Relaxed structures from a DFT study of one N2 molecule in amorphous Zr2Al2O7

They can include metastable forms, forms that only their symmetry keeps from distorting, and reference structures, such as a clean host or a free molecule. Many lattices were held, and may come from another functional. Learned potentials proposed many of the starting structures, and made any amorphous part.

A cell of the film with one added N2 (20 Al, 2 N, 70 O and 20 Zr atoms), relaxed in r2SCAN+rVV10:
112
Lattice="10.6867 0.0143 -0.0203 0.0135 10.9245 -0.0034 -0.0197 -0.003 10.4677" pbc="T T T"
O 8.666 0.476 0.137
Al 3.902 2.626 0.079
O 5.669 2.58 0.168
O 5.938 10.441 0.226
O 7.831 4.05 0.389
Zr 2.707 7.784 0.412
O 0.482 0.931 0.637
O 9.452 6.121 0.737
O 1.709 5.738 0.844
Al 9.52 4.287 1.105
O 2.834 2.951 1.474
O 1.975 9.939 1.505
O 5.006 4.519 1.6
O 7.663 9.575 1.693
Zr 5.317 6.482 1.757
O 4.45 8.362 1.81
Zr 6.796 3.045 1.923
Zr 8.842 7.855 1.881
Al 6.181 10.496 2.022
Zr 9.146 0.502 2.118
O 10.104 9.541 2.058
Zr 2.013 1.179 2.175
O 8.978 2.768 2.153
O 7.071 1.075 2.251
O 7.213 6.48 2.353
O 2.09 7.569 2.41
O 10.561 4.581 2.584
Al 1.065 5.968 2.598
Al 0.924 8.907 2.638
O 3.81 0.312 2.883
Zr 3.702 4.036 3.149
O 0.176 1.437 3.186
O 10.516 7.31 3.225
O 5.274 2.581 3.295
O 4.482 6.061 3.525
Zr 3.694 9.252 3.476
Al 10.228 3.121 3.598
O 5.831 9.806 3.612
O 7.145 4.316 3.695
O 2.594 2.363 3.9
O 2.088 5.2 3.876
O 8.07 7.968 3.957
Al 7.411 6.083 4.144
O 1.635 9.557 4.079
O 8.629 10.697 4.111
Zr 4.171 1.405 4.746
Al 7.286 9.547 4.695
O 9.022 2.501 4.892
Al 6.316 3.257 4.88
O 4.597 3.734 5.22
Al 4.487 6.572 5.199
Zr 9.769 7.694 5.247
O 4.053 8.247 5.206
Al 9.47 0.806 5.261
O 0.346 3.839 5.269
O 8.774 5.868 5.413
O 3.425 10.598 5.448
O 6.159 1.549 5.5
O 6.221 6.379 5.5
Al 1.665 5.177 5.649
O 0.559 0.705 5.727
Al 1.586 10.104 5.756
O 0.745 6.645 6.019
O 3.39 5.72 6.245
O 8.247 8.828 6.171
O 0.051 9.245 6.215
O 6.088 9.824 6.153
O 7.117 3.953 6.314
Zr 9.196 3.992 6.36
O 3.234 2.031 6.569
O 8.633 0.398 6.729
Al 4.235 9.477 6.725
Zr 1.26 2.219 6.869
Al 6.917 5.649 7.016
Zr 3.957 3.837 7.242
O 2.39 9.293 7.217
O 1.848 4.186 7.274
Al 6.774 8.624 7.347
Zr 6.59 0.808 7.361
Al 9.296 9.78 7.484
O 10.101 2.796 7.641
O 5.023 8.083 7.725
Zr 1.113 7.754 7.812
O 7.436 7.095 7.864
O 5.451 2.537 7.959
O 9.795 8.053 7.961
O 4.843 10.797 8.016
O 5.428 5.269 8.072
O 8.27 4.861 8.181
O 7.51 9.87 8.47
O 0.161 5.873 8.625
Al 4.374 6.685 8.588
O 1.33 1.446 8.685
O 7.856 1.965 8.681
O 2.603 6.609 8.74
O 10.359 10.597 8.721
Zr 6.794 3.538 9.127
Zr 9.073 6.632 9.182
O 3.321 3.765 9.332
Zr 9.932 1.633 9.395
Zr 1.474 4.707 9.603
Al 4.495 10.651 9.726
O 1.019 8.46 9.84
O 3.349 9.359 9.777
Zr 1.501 10.515 9.86
N 6.821 6.398 10.041
O 10.578 3.58 10.284
O 8.66 8.383 10.316
Al 7.685 9.925 10.287
O 3.347 0.925 10.402
O 4.354 6.651 10.378
N 6.576 7.451 10.366

A cell of the film with one added N2 (20 Al, 2 N, 70 O and 20 Zr atoms), relaxed in r2SCAN+rVV10:
112
Lattice="10.6867 0.0143 -0.0203 0.0135 10.9245 -0.0034 -0.0197 -0.003 10.4677" pbc="T T T"
O 3.37 0.835 0.049
O 5.978 10.443 0.048
O 8.689 0.338 0.114
Al 3.776 2.564 0.064
O 5.528 2.661 0.123
Zr 2.653 7.68 0.308
O 7.689 4.052 0.445
O 9.451 5.987 0.631
O 1.727 5.734 0.712
O 0.403 0.802 0.88
Al 9.408 4.192 1.033
O 2.699 3.167 1.372
O 1.942 9.402 1.431
O 4.932 4.756 1.554
Zr 5.183 6.792 1.746
O 7.643 9.54 1.739
Zr 8.893 7.652 1.839
Zr 6.658 3.004 1.883
Al 6.088 10.414 1.887
O 6.989 1.048 2.024
O 5.028 8.948 1.96
Zr 9.052 0.472 2.128
O 7.131 6.556 2.095
O 8.835 2.77 2.187
O 3.19 7.334 2.263
Zr 1.701 1.696 2.356
O 10.615 4.371 2.419
Al 1.087 5.685 2.394
O 9.954 9.524 2.403
O 0.248 7.209 2.544
Al 0.817 8.849 2.645
O 3.023 0.412 2.946
O 4.988 2.479 2.983
Zr 3.889 4.215 3.193
Zr 3.618 9.367 3.388
O 10.62 1.568 3.467
O 5.427 10.736 3.633
Al 9.919 3.27 3.673
O 7.123 4.198 3.71
O 2.151 5.289 3.741
O 5.021 5.962 3.717
Al 7.02 5.974 3.913
O 8.687 6.78 3.913
N 6.521 8.037 3.939
O 2.542 2.69 4.017
O 8.439 0.191 4.096
O 1.645 9.157 4.104
N 7.026 8.99 4.203
Zr 4.093 1.456 4.589
Al 6.845 10.83 4.774
O 4.221 8.32 5.049
O 8.846 2.65 5.068
Al 6.678 3.203 5.121
O 0.05 4.216 5.107
Al 9.581 0.943 5.234
O 4.872 3.591 5.188
Al 4.648 6.658 5.318
O 3.327 10.603 5.363
O 6.302 1.483 5.467
Al 1.643 5.164 5.489
Zr 9.672 7.532 5.511
O 6.37 6.323 5.676
Al 1.506 10.005 5.657
O 0.67 0.742 5.796
O 10.534 9.399 5.946
O 0.878 6.705 5.975
O 3.444 5.649 6.074
O 8.173 8.644 6.244
O 6.075 9.997 6.206
O 3.385 1.96 6.543
O 8.859 5.998 6.51
O 8.603 0.389 6.645
O 7.259 3.965 6.573
Zr 9.346 4.039 6.615
Al 4.191 9.533 6.63
O 1.856 4.045 6.996
Zr 1.483 2.001 7.116
Zr 4.017 3.848 7.117
O 2.347 9.183 7.073
Al 7.115 5.712 7.176
Al 6.759 8.62 7.338
Al 9.319 9.769 7.37
Zr 6.583 0.786 7.542
O 4.979 8.069 7.498
O 10.258 2.645 7.67
Zr 1.273 7.601 7.809
O 5.487 2.501 7.898
O 9.938 8.039 7.861
O 4.749 10.781 8.007
O 5.445 5.215 8.129
O 7.21 7.146 8.264
O 7.539 9.872 8.447
O 8.255 4.842 8.553
O 0.225 5.733 8.558
Al 4.596 6.743 8.605
O 10.387 10.573 8.676
O 7.875 1.958 8.759
O 2.789 6.518 8.76
O 1.396 1.356 8.958
Zr 6.733 3.565 9.143
Zr 9.079 6.669 9.143
O 3.201 3.574 9.165
Zr 9.883 1.523 9.427
Zr 1.424 4.554 9.594
O 3.249 9.332 9.693
Al 4.434 10.599 9.711
O 0.955 8.344 9.766
Zr 1.454 10.415 10.015
O 10.516 3.438 10.283
O 4.682 7.091 10.31
O 8.561 8.261 10.345
Al 7.668 9.822 10.279

A cell of the film with one added N2 (20 Al, 2 N, 70 O and 20 Zr atoms), relaxed in r2SCAN+rVV10:
112
Lattice="10.6867 0.0143 -0.0203 0.0135 10.9245 -0.0034 -0.0197 -0.003 10.4677" pbc="T T T"
N 6.332 7.749 -0.003
Al 3.909 2.639 0.081
O 8.69 0.518 0.154
O 5.681 2.591 0.167
O 5.949 10.674 0.28
O 7.766 4.206 0.378
Zr 2.741 7.697 0.378
O 0.501 0.951 0.631
O 1.721 5.692 0.832
O 9.494 6.15 0.753
Al 9.506 4.326 1.097
O 2.85 2.957 1.483
O 5.015 4.479 1.611
O 1.983 9.994 1.554
Zr 5.378 6.423 1.708
O 7.637 9.609 1.675
O 4.412 8.257 1.8
Zr 6.801 3.087 1.923
Zr 8.822 7.864 1.874
O 10.095 9.556 2.035
Zr 9.173 0.527 2.129
O 8.971 2.825 2.11
Al 6.207 10.601 2.063
Zr 2.019 1.199 2.178
O 7.135 1.133 2.328
O 7.257 6.453 2.34
O 2.037 7.567 2.342
O 10.565 4.597 2.579
Al 1.058 5.974 2.582
Al 0.912 8.919 2.618
O 3.835 0.331 2.87
O 0.166 1.467 3.177
Zr 3.712 4.039 3.165
O 10.495 7.319 3.23
O 5.293 2.579 3.299
Zr 3.685 9.259 3.422
O 4.562 6.024 3.526
Al 10.218 3.147 3.59
O 5.825 9.819 3.6
O 7.153 4.322 3.713
O 2.6 2.362 3.914
O 2.104 5.231 3.873
O 8.046 7.968 3.959
O 1.622 9.509 4.088
O 8.645 10.669 4.12
Al 7.408 6.092 4.153
Zr 4.183 1.393 4.747
Al 7.279 9.531 4.698
O 9.019 2.5 4.881
Al 6.329 3.244 4.886
O 4.039 8.243 5.134
O 4.603 3.708 5.229
Al 4.508 6.58 5.196
Zr 9.777 7.696 5.233
Al 9.466 0.804 5.259
O 0.34 3.853 5.253
O 8.775 5.883 5.431
O 3.414 10.589 5.434
O 6.169 1.534 5.504
O 6.242 6.393 5.534
Al 1.676 5.189 5.646
O 0.557 0.689 5.709
Al 1.581 10.082 5.755
O 0.748 6.65 6.024
O 6.085 9.807 6.149
O 8.232 8.785 6.196
O 0.04 9.233 6.247
O 7.121 3.948 6.325
O 3.42 5.718 6.258
Zr 9.195 4.001 6.357
O 3.234 2.001 6.574
O 8.642 0.39 6.729
Al 4.218 9.448 6.692
Zr 1.259 2.211 6.84
Al 6.921 5.654 7.052
Zr 3.961 3.8 7.239
O 1.853 4.179 7.25
O 2.388 9.273 7.214
Zr 6.595 0.789 7.366
Al 6.761 8.603 7.352
Al 9.294 9.771 7.497
O 10.111 2.806 7.628
O 4.965 7.987 7.591
Zr 1.08 7.751 7.831
O 5.448 2.494 7.967
O 7.335 7.086 8.023
O 9.765 8.042 7.997
O 4.856 10.742 8.023
O 5.445 5.202 8.084
O 8.266 4.872 8.183
Al 4.361 6.603 8.531
O 7.54 9.898 8.464
O 0.138 5.882 8.637
O 1.32 1.429 8.656
O 7.872 1.964 8.682
O 2.589 6.601 8.747
O 10.362 10.573 8.749
Zr 6.789 3.527 9.116
Zr 9.024 6.638 9.225
O 3.306 3.747 9.317
Zr 9.953 1.636 9.379
Zr 1.451 4.695 9.581
Al 4.502 10.68 9.74
N 5.906 8.548 9.799
O 3.384 9.354 9.839
O 1.05 8.457 9.862
Zr 1.516 10.508 9.884
O 10.54 3.588 10.27
O 4.38 6.491 10.332
O 8.621 8.368 10.331
Al 7.721 9.982 10.297
O 3.328 0.944 10.381

A cell of the film with one added N2 (20 Al, 2 N, 70 O and 20 Zr atoms), relaxed in r2SCAN+rVV10:
112
Lattice="10.6867 0.0143 -0.0203 0.0135 10.9245 -0.0034 -0.0197 -0.003 10.4677" pbc="T T T"
Al 4.557 0.206 0.009
O 7.857 8.022 0.023
O 8.611 0.381 0.107
O 3.213 1.339 0.248
O 5.679 2.455 0.183
Al 3.947 3.06 0.311
Zr 2.957 7.747 0.274
O 7.687 4.332 0.379
O 3.257 9.848 0.443
O 5.946 10.323 0.633
O 0.461 0.895 0.658
O 9.555 6.139 0.669
O 1.797 5.87 0.767
Al 9.509 4.326 1.025
O 4.878 4.418 1.338
Zr 5.582 6.329 1.505
O 2.65 3.308 1.571
O 10.267 9.442 1.693
Zr 8.871 7.824 1.833
O 4.675 8.067 1.778
O 8.987 2.795 1.948
Zr 6.862 2.994 1.893
O 7.845 9.665 1.895
Zr 9.262 0.418 2.037
Zr 1.99 1.372 2.209
O 2.237 7.846 2.224
O 7.36 6.407 2.339
Al 6.275 10.597 2.35
O 7.263 1.11 2.459
O 10.601 4.534 2.486
Al 1.087 5.9 2.471
O 4.438 0.27 2.718
Al 0.891 8.876 2.694
O 1.975 10.344 2.673
O 10.593 7.174 3
O 0.177 1.54 3.127
Zr 3.756 9.266 3.118
Zr 3.748 4.055 3.158
O 5.323 2.618 3.25
O 4.741 5.861 3.36
Al 10.187 3.144 3.538
O 7.222 4.244 3.606
O 2.137 5.301 3.821
O 6.012 9.661 3.828
O 2.742 2.268 3.899
O 8.28 7.905 3.891
Al 7.524 5.995 4.098
O 8.877 10.603 4.137
O 0.82 8.934 4.41
Al 7.578 9.421 4.556
Zr 4.304 1.239 4.716
Al 6.369 3.219 4.833
O 4.011 8.072 4.761
O 9.035 2.498 4.852
Al 4.565 6.45 5.02
Zr 9.974 7.732 5.116
O 3.206 10.429 5.126
O 4.661 3.719 5.213
O 0.415 3.796 5.191
Al 9.418 0.818 5.35
O 8.921 5.835 5.256
O 6.302 6.343 5.399
O 6.184 1.525 5.472
Al 1.686 5.187 5.606
O 0.515 0.601 5.72
Al 1.387 9.931 5.707
O 0.666 6.55 6.092
O 7.217 3.991 6.188
O 3.424 5.685 6.151
O 8.044 8.806 6.181
Al 4.036 9.109 6.222
Zr 9.246 4.039 6.311
O 3.273 1.899 6.519
O 5.63 10.001 6.528
O 10.57 9.166 6.553
O 8.57 0.375 6.807
Zr 1.282 2.177 6.761
O 2.314 8.855 6.809
Al 6.895 5.643 6.966
Zr 3.964 3.77 7.167
O 1.848 4.146 7.234
O 4.899 7.83 7.285
Al 6.611 8.633 7.344
Zr 6.502 0.782 7.491
O 10.093 2.701 7.529
Al 9.169 9.758 7.637
O 5.535 2.648 7.793
Zr 0.927 7.709 7.92
O 5.437 5.165 7.966
O 7.22 7.081 7.96
O 8.233 4.863 8.13
N 3.585 10.103 8.271
Al 4.391 6.563 8.391
O 9.65 8.16 8.455
O 7.443 9.812 8.547
O 1.393 1.521 8.643
O 0.082 5.896 8.647
O 10.382 10.681 8.747
O 7.863 2.056 8.766
O 2.63 6.585 8.756
O 5.198 0.447 8.889
N 3.847 9.176 8.872
Zr 6.715 3.564 9.124
Zr 9.844 1.647 9.344
O 3.373 3.888 9.323
Zr 8.812 6.581 9.25
Zr 1.464 4.738 9.539
O 1.367 8.67 9.717
Zr 1.557 10.763 9.834
O 4.74 6.753 10.114
O 10.539 3.586 10.191
Al 7.5 9.832 10.404

A cell of the film with one added N2 (20 Al, 2 N, 70 O and 20 Zr atoms), relaxed in r2SCAN+rVV10:
112
Lattice="10.6867 0.0143 -0.0203 0.0135 10.9245 -0.0034 -0.0197 -0.003 10.4677" pbc="T T T"
Al 3.919 2.696 0.026
N 6.201 7.871 -0.008
O 8.719 0.55 0.148
O 5.684 2.648 0.133
O 7.759 4.266 0.309
Zr 2.686 7.65 0.3
O 5.956 10.769 0.282
O 0.69 0.813 0.484
O 9.487 6.16 0.744
O 1.718 5.638 0.758
Al 9.495 4.329 1.043
O 2.891 3.014 1.43
O 5.02 4.528 1.582
Zr 5.356 6.464 1.669
O 7.615 9.733 1.712
O 4.292 8.223 1.76
Zr 6.796 3.148 1.892
Zr 8.796 7.911 1.868
O 10.113 9.567 2.019
Zr 9.099 0.515 2.138
Zr 2.021 1.224 2.069
O 8.929 2.849 2.051
Al 6.07 10.735 2.121
O 1.88 7.577 2.183
O 7.221 6.526 2.319
O 7.109 1.201 2.381
O 2.102 10.135 2.359
O 10.594 4.542 2.487
Al 0.995 5.966 2.495
O 4.266 0.368 2.717
Al 0.857 8.888 2.743
O 0.172 1.505 3.016
Zr 3.69 4.085 3.111
O 10.385 7.188 3.144
O 5.292 2.681 3.285
Zr 3.785 9.309 3.388
Al 10.202 3.136 3.507
O 4.533 6.063 3.498
O 5.86 9.661 3.579
O 7.164 4.38 3.683
O 2.61 2.33 3.826
O 2.073 5.285 3.829
O 8.086 7.998 3.951
Al 7.447 6.159 4.133
O 8.618 10.656 4.136
O 1.057 8.957 4.45
Zr 4.182 1.41 4.683
Al 7.279 9.491 4.711
O 9.009 2.509 4.81
Al 6.291 3.299 4.831
Zr 9.898 7.819 5.144
O 3.957 8.274 5.146
O 4.552 3.73 5.198
O 0.341 3.854 5.179
Al 4.488 6.621 5.17
O 3.216 10.582 5.227
Al 9.366 0.824 5.277
O 8.812 5.939 5.375
O 6.133 1.569 5.468
O 6.234 6.452 5.498
O 0.463 0.667 5.609
Al 1.664 5.252 5.608
Al 1.443 10.046 5.777
O 0.685 6.649 6.079
O 6.026 9.838 6.137
O 3.408 5.751 6.24
O 8.193 8.773 6.212
O 7.09 3.983 6.268
Zr 9.159 4.07 6.262
O 3.188 1.991 6.496
O 10.646 9.273 6.483
Zr 1.199 2.271 6.631
O 8.549 0.4 6.733
Al 4.132 9.465 6.669
Al 6.885 5.688 7.015
Zr 3.922 3.793 7.194
O 1.824 4.2 7.188
Zr 6.532 0.801 7.345
Al 6.698 8.615 7.349
O 2.325 9.431 7.296
O 10.062 2.823 7.517
Al 9.19 9.767 7.537
O 4.89 8.018 7.576
O 5.412 2.499 7.938
Zr 0.936 7.769 7.887
O 5.406 5.194 8.018
O 4.77 10.756 8.004
O 8.238 4.895 8.114
O 7.224 7.094 8.055
O 9.648 8.068 8.156
O 1.293 1.518 8.481
Al 4.312 6.59 8.467
O 7.469 9.926 8.479
O 7.843 1.98 8.663
O 0.075 5.911 8.669
O 2.535 6.634 8.713
O 10.313 10.65 8.683
Zr 6.769 3.557 9.065
Zr 9.918 1.658 9.29
O 3.294 3.785 9.259
Zr 8.913 6.618 9.261
Zr 1.412 4.675 9.507
Zr 1.591 10.62 9.515
Al 4.516 10.71 9.75
O 1.053 8.573 9.835
N 5.776 8.662 9.785
O 3.332 9.45 9.991
O 10.519 3.545 10.221
O 3.328 1.01 10.293
O 4.365 6.488 10.266
Al 7.664 10.042 10.334
O 8.472 8.371 10.36

A cell of the film with one added N2 (20 Al, 2 N, 70 O and 20 Zr atoms), relaxed in r2SCAN+rVV10:
112
Lattice="10.9056 -0.0565 -0.1702 -0.058 10.5838 0.0321 -0.1712 0.032 10.5591" pbc="T T T"
Al 10.181 0.246 0.034
O 9.064 1.984 0.072
Al 7.304 2.358 0.141
O 3.406 5.112 0.124
O 0.708 9.94 0.09
O 5.869 6.304 0.179
O 0.81 4.467 0.501
Zr 10.099 5.813 0.462
O 0.129 7.565 0.496
Al 2.417 10.297 0.506
O 4.004 9.255 0.589
Zr 10.74 2.816 1.007
O 6.334 3.626 1.046
O 8.434 6.946 1.004
O 8.842 10.083 1.06
Zr 6.789 9.992 1.191
O 2.802 1.255 1.398
O 2.617 7.108 1.506
Zr 4.773 2.089 1.61
Al 6.107 5.273 1.586
O 7.281 1.517 1.835
O 9.434 4.173 1.774
Zr 2.343 5.087 1.937
O 0.024 0.938 1.975
O 6.131 8.235 2.154
O 5.157 0.2 2.332
Al 4.069 9.35 2.388
O 2.259 9.681 2.374
O 3.381 3.325 2.541
O 0.393 6.004 2.542
O 4.683 5.594 2.589
Zr 1.029 8.047 2.611
Al 9.512 10.499 2.712
Zr 8.289 7.754 2.83
O 0.868 3.313 2.92
O 10.162 8.828 2.86
O 7.068 5.928 2.98
Zr 1.953 1.483 3.267
O 7.854 9.794 3.255
Al 5.505 7.05 3.534
Zr 7.549 2.349 3.601
O 5.47 2.668 3.643
O 9.329 1.277 3.846
Zr 10.401 4.583 3.792
O 4.172 8.282 3.771
O 2.633 5.58 3.927
O 9.38 6.523 4.148
O 8.417 4.025 4.392
Zr 4.144 4.258 4.392
O 3.379 0.345 4.563
O 1.273 7.81 4.572
O 7.006 7.766 4.642
O 0.851 0.581 4.789
O 2.635 2.752 5.014
O 5.492 5.848 5.046
O 7.004 1.171 5.086
Zr 7.635 5.745 5.143
O 10.781 3.078 5.191
Al 10.367 1.381 5.338
Al 3.778 9.118 5.321
Zr 7.326 9.733 5.306
O 0.611 5.447 5.525
Al 2.242 6.487 5.467
Zr 4.983 1.424 5.576
O 9.396 9.155 5.687
O 5.348 9.862 5.719
Zr 10.594 7.503 5.926
O 5.219 3.42 6.026
Al 2.168 0.59 6.09
O 3.79 7.497 6.164
O 3.12 5.023 6.281
Zr 1.487 3.733 6.5
O 9.061 6.286 6.629
O 2.487 9.529 6.571
O 9.298 0.939 6.681
O 7.126 4.71 6.971
O 1.458 7.214 6.992
O 3.548 1.268 7.067
O 0.976 1.575 7.112
Zr 4.968 5.913 7.156
O 7.505 9.465 7.348
O 5.942 1.518 7.534
Al 9.26 9.79 7.471
Al 6.156 3.291 7.633
Al 2.842 8.153 7.71
O 9.808 3.783 7.772
Al 8.634 5.093 7.852
O 10.427 8.509 7.953
O 6.409 7.043 8.162
N 0.881 5.454 8.252
Al 6.286 8.79 8.365
O 4.618 9.318 8.41
Zr 9.161 2.056 8.46
O 2.22 3.368 8.502
O 4.956 4.331 8.452
O 3.714 6.697 8.523
Zr 4.539 0.716 8.819
Al 1.536 1.765 8.795
O 9.313 0.033 9
O 7.388 3.021 8.978
N 0.296 5.867 9.104
O 2.561 0.502 9.399
O 8.493 5.799 9.445
O 2.14 8.294 9.386
Al 3.592 3.947 9.468
Al 0.439 8.536 9.633
O 0.131 1.932 9.839
Al 7.183 6.958 10.005
O 6.854 8.741 10.037
O 4.177 2.455 10.164
O 6.105 0.877 10.299
Zr 3.725 7.232 10.464

A cell of the film with one added N2 (20 Al, 2 N, 70 O and 20 Zr atoms), relaxed in r2SCAN+rVV10:
112
Lattice="10.9056 -0.0565 -0.1702 -0.058 10.5838 0.0321 -0.1712 0.032 10.5591" pbc="T T T"
Al 7.315 2.463 -0.025
O 9.052 2.142 0.146
O 3.365 5.029 0.141
Zr 10.382 5.931 0.138
O 6.026 6.209 0.228
Zr 4.086 6.965 0.207
Al 2.522 9.508 0.18
N 0.61 9.995 0.303
N 10.737 -0.015 0.473
O 6.144 3.677 0.595
O 0.56 4.352 0.71
O 4.181 9.073 0.716
O 8.536 9.382 0.931
O 8.68 6.749 1.012
O 2.17 6.943 1.199
Zr 10.606 2.542 1.353
Zr 6.803 10.271 1.464
Zr 4.85 2.215 1.597
O 7.212 1.775 1.838
Al 6.077 5.095 1.764
O 3.093 1.066 1.909
Zr 2.133 4.987 1.887
O 2.092 9.401 1.987
O 6.376 8.381 2.078
O 4.614 6.058 2.251
O 3.44 3.513 2.417
O 9.229 3.708 2.355
O 0.149 6.124 2.482
O 5.296 0.344 2.574
Al 3.739 9.937 2.615
Zr 8.353 7.884 2.663
O 0.173 0.956 2.757
Zr 1.275 7.856 2.891
O 7.069 6.071 2.965
O 10.385 8.789 3.019
O 0.926 3.492 3.111
O 5.812 3.657 3.1
O 8.077 10.081 3.222
Al 5.509 7.283 3.359
Zr 2.004 1.603 3.547
Zr 7.704 2.703 3.607
O 4.109 8.435 3.635
Al 9.847 10.468 3.652
O 2.579 5.844 3.813
Zr 10.325 4.695 3.917
O 9.341 1.574 4.23
O 9.257 6.75 4.244
O 3.203 0.064 4.313
Zr 4.133 4.396 4.282
O 6.936 8.027 4.485
O 8.434 4.278 4.724
O 6.627 1.411 4.806
O 3.237 2.626 4.798
O 5.391 5.939 4.887
O 1.592 8.171 4.855
Zr 7.071 9.999 5.092
Zr 7.523 6.088 5.287
Al 3.55 9.11 5.284
O 9.466 9.617 5.328
O 0.898 0.905 5.35
O 0.558 5.914 5.399
Al 2.296 6.574 5.514
Al 10.405 1.884 5.632
Zr 4.685 1.483 5.716
O 0.121 3.569 5.743
Zr 10.543 7.71 5.687
O 5.145 9.96 5.717
O 5.278 3.513 5.943
O 3.751 7.522 6.206
O 2.993 5.071 6.26
O 9.217 6.365 6.732
Al 1.804 0.511 6.844
O 9.275 1.261 6.815
O 2.532 9.542 6.847
O 7.191 4.722 6.999
Zr 4.891 5.735 7.029
O 6.394 7.098 7.018
O 7.54 9.6 7.025
O 1.443 7.066 7.238
Al 9.266 10.075 7.17
O 3.308 1.371 7.293
Zr 0.923 4.797 7.355
O 5.759 1.516 7.539
O 10.513 8.768 7.463
Al 6.309 3.237 7.566
Al 8.726 5.026 7.829
O 10.024 3.827 7.905
Al 3.17 8.175 7.861
Al 6.419 8.579 7.902
O 0.721 1.339 7.959
O 5.038 4.213 8.435
O 4.832 9.235 8.404
O 2.119 3.646 8.539
O 4.02 6.729 8.664
Al 0.556 7.707 8.745
Zr 9.663 1.968 8.763
O 7.575 2.837 8.795
Zr 4.554 0.604 8.887
O 9.121 10.468 8.94
O 0.304 5.946 9.056
Al 1.867 1.941 9.263
O 7.428 8.171 9.322
Al 3.642 3.989 9.428
O 2.138 8.306 9.428
O 8.506 5.499 9.495
O 2.598 0.293 9.58
Al 8.898 9.036 9.898
O 10.292 7.935 9.958
O 3.699 2.376 10.129
Al 7.393 6.646 10.204
O 0.436 2.146 10.279
O 5.991 0.973 10.37

A cell of the film with one added N2 (20 Al, 2 N, 70 O and 20 Zr atoms), relaxed in r2SCAN+rVV10:
112
Lattice="10.9056 -0.0565 -0.1702 -0.058 10.5838 0.0321 -0.1712 0.032 10.5591" pbc="T T T"
Al 7.409 2.483 -0.073
O 9.129 2.877 -0.094
O 3.346 5.004 -0.008
Zr 4.07 7.005 0.202
Al 2.329 9.505 0.162
Zr 9.989 5.366 0.452
O 6.066 6.43 0.542
O 6.39 3.742 0.619
O 0.63 3.988 0.697
O 4.097 9.047 0.698
O 9.208 0.078 1.087
O 8.834 7.06 1.093
Zr 6.988 10.173 1.302
O 2.407 6.916 1.375
Zr 4.963 2.116 1.461
Zr 10.439 2.461 1.48
O 3.271 0.981 1.816
O 7.368 1.774 1.809
Zr 2.141 4.905 1.77
Al 6.165 5.072 1.788
O 6.549 8.345 2.038
O 2.075 9.434 1.99
O 9.282 4.018 2.226
O 5.458 0.22 2.32
O 3.395 3.367 2.321
O 4.66 5.842 2.4
Al 3.841 9.832 2.443
O 0.423 0.836 2.458
O 0.234 5.971 2.472
Zr 1.178 7.877 2.748
O 5.82 3.535 2.937
Zr 8.443 7.783 2.909
O 10.324 8.791 2.863
Al 9.758 10.511 2.869
O 7.133 5.954 3.029
O 0.842 3.342 3.162
O 8.089 9.873 3.234
Al 5.555 7.221 3.289
Zr 2.123 1.569 3.39
O 4.188 8.36 3.544
Zr 7.495 2.565 3.749
O 9.447 1.568 3.786
O 2.599 5.499 3.812
Zr 10.359 4.624 3.929
Zr 4.245 4.257 4.135
O 3.303 0.009 4.224
O 9.325 6.61 4.331
O 6.899 7.842 4.495
O 6.696 0.999 4.665
O 8.444 4.118 4.732
O 1.665 8.015 4.692
O 3.333 2.555 4.76
O 5.357 5.823 4.984
O 0.95 0.878 5.198
Al 3.457 8.984 5.157
Zr 7.118 9.714 5.235
Al 10.373 1.72 5.347
Zr 7.494 5.922 5.275
Al 2.302 6.402 5.308
O 5.785 3.123 5.442
O 0.563 5.86 5.454
Zr 4.709 1.228 5.59
O 9.282 9.248 5.595
O 5.094 9.747 5.7
O 0.026 3.442 5.778
Zr 10.469 7.575 6.03
O 3.582 7.435 6.207
O 2.84 5.055 6.391
O 9.207 1.213 6.586
Al 1.754 0.468 6.727
O 8.979 6.396 6.77
O 2.321 9.414 6.761
O 7.052 4.734 7.004
Zr 4.845 5.866 7.053
O 6.32 7.271 7.105
O 3.303 1.204 7.168
Al 6.224 3.111 7.25
Zr 0.954 4.655 7.231
O 7.429 9.722 7.246
Al 9.182 10.019 7.323
O 5.752 1.379 7.394
O 4.562 3.809 7.696
O 0.849 6.705 7.693
O 0.612 1.278 7.831
O 10.388 8.732 7.784
Al 3.237 8.302 7.875
O 9.98 4.138 8.05
Al 8.529 5.178 7.961
Al 6.347 8.694 8.141
O 4.684 9.337 8.381
Zr 9.482 2.149 8.489
O 7.474 2.806 8.595
O 1.915 3.435 8.693
O 4.02 6.797 8.651
Zr 4.521 0.718 8.849
O 9.159 0.172 8.947
N 6.07 5.498 9.069
Al 0.507 7.883 9.161
Al 1.537 1.756 9.263
Al 3.571 3.872 9.255
O 2.266 8.267 9.399
N 5.482 4.618 9.453
O 2.541 0.354 9.619
O 8.328 5.814 9.569
O 7.006 8.651 9.789
O 3.981 2.391 10.097
O 0.064 6.557 10.199
O 6.117 1.011 10.312
O 0.116 1.565 10.337
Al 7.383 7.092 10.434
Al 10.116 10.469 10.363
O 0.334 9.24 10.486
